Computed values

r2SCAN meta-GGA run on InIrMg2 (space group I-4m2, No. 119) finished: mean Bader charge (Mg) = 1.56 e, mean Bader charge (Ir) = -2.61 e, mean Bader charge (In) = -0.52 e
r2SCAN+rVV10 run on C7H11Cl3O (space group P-1, No. 2) finished: mean Bader basin volume (C) = 8.1 Å³, mean Bader basin volume (H) = 6.4 Å³, mean Bader basin volume (O) = 17.6 Å³, mean Bader basin volume (Cl) = 28.9 Å³
r2SCAN meta-GGA run on MnNi3 (space group I4/mmm) finished: calculated band gap = 0.00 eV; vs experiment: MnNi3 (ordered fcc, Pm-3m): band gap 0 eV (metallic, no gap)
r2SCAN meta-GGA run on InSrY (space group I4/mmm, No. 139) finished: formation energy = -0.42 eV/atom
r2SCAN meta-GGA run on Co2AgAl3 (space group P4/mmm) finished: bulk modulus = 142 GPa
r2SCAN meta-GGA run on Ag3Al2Mg (space group P4/mmm, No. 123) finished: wavelength (dip in reflectance) = 520 nm, reflectance (dip in reflectance) = 68 %
r2SCAN+U shifted to the HSE06 gap run on As2FeLiO7 (space group C2, No. 5) finished: refractive index at long wavelengths = 1.85, electronic permittivity = 3.42, refractive index at 589 nm = 1.89, birefringence at long wavelengths = 0.055, birefringence at 589 nm = 0.059, Abbe number = 27
r2SCAN meta-GGA run on Al2GaV (space group I4/mmm, No. 139) finished: formation energy = -0.31 eV/atom
r2SCAN+U run on Cu3(PO4)F3 (space group R3) finished: energy above hull = 140 meV/atom, density = 3.59 g/cm³
r2SCAN meta-GGA run on Al2O9Sr4Tl (space group I4/mmm, No. 139) finished: interband ε2 (3 eV) = 1.0, interband ε2 (5 eV) = 0.57
r2SCAN meta-GGA run on Au6Ba2GeSi (space group C2/m, No. 12) finished: resistivity times mean free path along worst axis = 20.0 ×10⁻¹⁶ Ω m²
r2SCAN meta-GGA run on Zr5TaGe4 (space group P4/m) finished: elastic constant (C16) = -3.3 GPa
r2SCAN+rVV10 run on AgBr6CdK2 (space group P21/c, No. 14) finished: field gradient Vzz (Cd) = -10.4 ×10²¹ V/m², field gradient's asymmetry (Cd) = 0.33
r2SCAN meta-GGA run on Ga2O6SnSr (space group R-3, No. 148) finished: formation energy = -2.25 eV/atom
r2SCAN meta-GGA run on Ga2Sr3Zn3 (space group Cmcm, No. 63) finished: mean Bader basin volume (Sr) = 21.3 Å³, mean Bader basin volume (Zn) = 27.6 Å³, mean Bader basin volume (Ga) = 28.2 Å³
r2SCAN+U run on BaCu2O10PtSr2Y2 (space group Cm, No. 8) finished: nearest neighbours (Cu–O) = 1.92 Å, nearest neighbours (Pt–O) = 1.99 Å, nearest neighbours (Y–O) = 2.22 Å, nearest neighbours (Sr–O) = 2.40 Å, nearest neighbours (Ba–O) = 2.47 Å